DFT results

According to rVV10, a freestanding sheet of Zr₂VSe₆ [No. 148] (number of layers: 1) has a cleavage energy of 0.43 J/m2. According to HSE06+D3, a freestanding sheet of ZrSe₂Cl₂ [No. 12] (2L) has a cleavage energy of 0.19 J/m2. According to PET-OMAD-S+D3(BJ) (machine-learned potential), a sheet of β-InSe [P63/mmc] (2 layers) has a cleavage energy of 0.50 J/m2. At the vdW-DF2 level, a sheet of InGaSSe2 [R3m] (2 layers) shows a cleavage energy of 0.27 J/m2. At the PET-MAD-S 1.6+D3(BJ) (machine-learned potential) level, a freestanding sheet of LiScI₄ [No. 12] (number of layers: 1) shows a cleavage energy of 0.19 J/m2. According to rVV10, a freestanding sheet of 1T-calcium diiodide (4L) has a cleavage energy of 0.24 J/m2. At the DFT (LDA) level, a sheet of PoSbBr [P3m1] (1 layer) shows a cleavage energy of 0.37 J/m2. According to rVV10, a sheet of TaSeTe [P3m1] (4 layers) has a cleavage energy of 0.51 J/m2. At the r2SCAN+D3(BJ) level, a freestanding sheet of GeBiTe₃ [No. 162] (4L) shows a cleavage energy of 0.29 J/m2. At the r2SCAN+D3(BJ) level, a sheet of LaBrI2 [Cmcm] (2 layers) shows a cleavage energy of 0.22 J/m2. At the HSE06+D3 level, a sheet of ZrSn2S2Se4 [Cm] (1 layer) shows a cleavage energy of 0.21 J/m2. According to rVV10, a freestanding sheet of ZrMoSe₄ [No. 8] (2L) has a cleavage energy of 0.47 J/m2.